First-principles data

| crystal | symmetry | case | theory | remark | result |
|---|---|---|---|---|---|
| HfC | Fm-3m | dissolved Ca, rich limits set by the pure elements or spontaneous vacancies, ignoring other compounds | RPBE on r2SCAN geometries | the same calculation in r2SCAN missed its lab check; this route is in doubt | equilibrium Ea for Hf-vacancy-assisted diffusion from the ground-state site, Hf-rich 10.78 eV; activation energy for Hf-vacancy-mediated diffusion at equilibrium under C-rich conditions, referenced to the most stable site 9.66 eV |
| hydroxyl-covered monoclinic HfO2(-111) with OH densities of 2.3 nm⁻² (terminal) and 2.3 nm⁻² (bridging) | - | F atom (bonded to Si, and to Hf of the surface) of intact adsorbed SiMe3F, adsorbed at a surface density of 0.76 × 10¹⁴ per cm² | PBEsol ΔSCF on r2SCAN+rVV10 geometries | not checked against measurements; at best metastable, as a reacted form is lower | core-level F 1s binding-energy shift (relative to F bonded to Si in gaseous SiMe3F) 0.26 eV |
| gaseous CoF(iPr-amd) | - | name: (N,N'-diisopropylacetamidinato)fluorocobalt | binary-encounter-Bethe (BEB) theory on Hartree-Fock orbitals with an ωB97M-V threshold | not checked against measurements; its ionization threshold is unsure | total electron ionization (EI) cross-section maximum 26.5 Å²; electron energy at which the ionization cross section peaks 86 eV |
| Hf on Si's site near the interface of orthorhombic Hf0.5Zr0.5O2(100) on amorphous SiO2 | - | 1.0 Å into the amorphous SiO2 from interface 2, at a site bonded to 5 O | HSE06 | one site in one model; shallow levels aren't counted | q_stable at EF = E_VBM of orthorhombic Hf0.5Zr0.5O2 2 e; most stable charge state for EF at the conduction band minimum of orthorhombic Hf0.5Zr0.5O2 0.00 e |
| pristine AlN(10-10) | - | etch step CCl4(g) → CCl3 (on 2 Al) + Cl (on 1 Al), where the CCl3 is held only through its Cl, with no bond from its C to the surface (CCl4 breaking its C-Cl bond), 0.93 nm² surface cell | r2SCAN+rVV10 | charges from the smooth valence density | atoms-in-molecules charge on the reacting aluminum atom in the transition structure 2.40 e; atoms-in-molecules charge on the reacting nitrogen atom in the transition structure -2.22 e; atoms-in-molecules charge on the reacting carbon atom in the transition structure 0.41 e; atoms-in-molecules charge on the reacting chlorine atom in the transition structure -0.62 e |
| A-lanthana | - | Y_La–Zr_La pair, O site (4 × La, 2.37–2.45 Å), q = +1 | r²SCAN | such values missed their lab check | initial-state O 1s core-level shift (CLS) in binding energy vs. pristine bulk, mean over 2 atoms 5.4 Å from the defect centre 0.01 eV; O 1s EB(defective) − EB(pristine) in the initial-state picture for an atom 6.3 Å from the defect centre -0.14 eV |
| a-Hf2Si2O5N2 | - | one Ar atom, at one cell's bottleneck, in a ring of 4 Hf, 1 Si and 5 O atoms, centred 1.85 Å from the nearest atom of the undisturbed glass, closest contact Ar to Hf 2.42 Å | rev-vdW-DF2 on r2SCAN+rVV10 geometries | not checked against measurements; a learned potential made the glass; bonds of the glass change | overall permeation barrier along the optimal minimum-energy path (MEP) through the glass, referenced to the isolated gas species 4.49 eV; diffusion activation energy ED (maximum along the most favourable pathway through the glass, measured from the most stable site) 3.53 eV |
| the aqueous conversion of [Cu(C4H5NO4)(H2O)2] (square pyramidal, doublet, ligand bound by 1 amine N and 2 carboxyl O) to [Cu(C4H5NO4)(H2O)4] (octahedral, doublet, ligand bound by 1 amine N and 1 carboxyl O) | - | balanced by liquid water; ligand, in any protonation state: L-aspartate | PBE0-D3(BJ)/SMD//B3LYP-D4 with no outer waters | not checked against measurements | standard ΔG at 25 °C 3.1 kJ/mol |